DFT results

crystal & symmetry & method & result \\
\hline
hafnium zirconium sulfide HfZrS4 & P2/m & PBE+D3(BJ) & lattice parameter a 5.731 Å; b 3.620 Å; c-axis lattice parameter 6.265 Å; ρ 5.085 g/cm³; average distance from each atom to its closest neighbor 2.543 Å; conventional unit-cell parameter β 90.03 deg \\
aluminum thallium sulfide AlTlS2 & P63/mmc & DFT (r2SCAN) & lattice parameter a 3.576 Å; c-axis lattice parameter 14.96 Å \\